crystal & symmetry & system & method & remark & work function Φ [eV] \\
\hline
Hf1 Se6 Ti1 Zr1 & - & neutral Hf vacancy (VHf) in a sheet, 36 atoms per supercell & DFT-PBE & - & 5.96 \\
Ge2 Hf1 Si4 Ta2 & C222 & (001)-oriented surface, film thickness 13.4 Å & optB86b-vdW & - & 4.42 \\
TaTe2 & P63mc & sheet, 1 layer & PBE+D3(BJ) & - & 4.85 \\
Co2 Cr1 O6 Pd3 & C2/m & (010)-oriented surface, film thickness 4.3 Å & DFT-PBEsol & - & 4.54 \\
Sc1 Si4 V1 & F222 & (110)-oriented surface, film thickness 6.2 Å & DFT-r2SCAN & - & 3.90 \\
Mo1 Si4 W1 & - & (100)-oriented film, thickness ≈ 8 Å, indexed as {001} in the underlying tetragonal cell & DFT-PBE & - & 4.48 \\
Mo2 W3 & I4/mmm & (110)-oriented surface, film thickness 4.4 Å & DFT-PBEsol & - & 4.57 \\
Fe1 Ni1 & C2/m & (100)-oriented surface, film thickness 12.2 Å & DFT-r2SCAN & - & 4.91 \\
L12 Ni3Fe & - & (111)-oriented surface, film thickness 6.1 Å & DFT-PBEsol & - & 5.01 \\
Cu2 I1 N2 Sc1 & P-6m2 & (11-20)-oriented surface, film thickness 6.5 Å & DFT-r2SCAN & - & 4.67 \\
Nb1 O4 Ti1 & Cmmm & (100)-oriented surface, film thickness 10.0 Å & WC & - & 5.06 \\
NbWSe4 & Cm & sheet, 2 layers & PBE+D3(BJ) & - & 5.41 \\
murashkoite (iron(III) phosphide) & - & (100)-oriented surface, film thickness 7.6 Å & DFT-r2SCAN & not the ground state; doubtful & 5.08 \\
Ge1 Pt2 Si1 & - & (001)-oriented film, around 7 Å in thickness, indices relative to the ordered structure's axes, outermost Ge exchanged for Pb & r²SCAN+rVV10 & - & 4.44 \\
NbAs & I41md & (100) surface, 3.4 Å film & DFT-PBE & - & 4.81 \\
Co2 Fe1 Mn1 & Immm & (010)-oriented surface, film thickness 8.1 Å & DFT-PBE & - & 4.78 \\
ThCr2Si2-type LaCo2P2 & - & (101)-oriented surface, film thickness 10.6 Å & DFT-PBE & - & 4.18 \\
Ge2 Ni1 Pd1 & Pmn21 & (100)-oriented surface, film thickness 3.5 Å & DFT-r2SCAN & - & 4.98 \\
N6 Nb1 Ti5 & C2/m & (100)-oriented surface, film thickness 13.5 Å & DFT-PBEsol & - & 3.35 \\
RuCoNiAl & F-43m & (110) surface, 8.1 Å film & DFT-PBEsol & - & 4.74 \\
In1 Mo3 Te3 & P63/m & (0001)-oriented surface, film thickness 4.6 Å & DFT (LDA) & - & 4.82 \\
CeAgSb2 & P4/nmm & (100) surface, 6.5 Å film & DFT-PBEsol & - & 3.98 \\
O2 Sr1 Zr1 & R3m & (11-20)-oriented surface, film thickness 3.6 Å & DFT (LDA) & - & 1.49 \\
GeSi2C2Sn & I-4m2 & (100) surface, 5.3 Å film & DFT-r2SCAN & - & 5.05 \\